DFT-r2SCAN gives AuPdGe2 [P21/m] a modulus of the gold nuclear quadrupole coupling e²Qq/h of 98.7 MHz and a highest zero-field quadrupole resonance frequency of the Au nuclei of 52.5 MHz.
DFT-r2SCAN gives Ir-193 Mossbauer data on IrCeH3 [Cmcm] a nuclear quadrupole splitting of Ir of 3.06 mm/s, a Vzz(Ir) of 19.8 ×10²¹ V/m² and an EFG asymmetry parameter η at the Ir site of 0.08.
DFT-HSE06 predicts that an oxygen interstitial in In3PO4 [P63] (remark: further charges may be stable) has a (0/2-) CTL above the VBM of 0.61 eV and a (0/2-) CTL below the CBM of 0.57 eV.
DFT-HSE06 predicts that ZnLiK2F6 [Fm-3m] has a theoretical energy gap of 0.72 eV.
DFT-r2SCAN predicts that AlVB [Cmcm] has a Curie–Weiss temperature of 36 K.
r²SCAN+rVV10 gives TlHgRuCl6 [C2] a Vzz(Hg) of -11.0 ×10²¹ V/m², an EFG asymmetry parameter η at the Hg site of 0.92, a modulus of the mercury nuclear quadrupole coupling e²Qq/h of 103 MHz and a highest zero-field quadrupole resonance frequency of the Hg nuclei of 58.1 MHz.
DFT-HSE06 gives an oxygen divacancy in theta-alumina [C2/m] (remark: at or just beyond a band edge in HSE06) a (-/2-) CTL above the VBM of 6.81 eV and a (-/2-) CTL below the CBM of -0.24 eV.
DFT-r2SCAN predicts that Zr3Au2Zn4 [C2/m] has a Vzz(Au) of 22.3 ×10²¹ V/m², an EFG asymmetry parameter η at the Au site of 0.01, a modulus of the gold nuclear quadrupole coupling e²Qq/h of 294 MHz and a highest zero-field quadrupole resonance frequency of the Au nuclei of 147 MHz.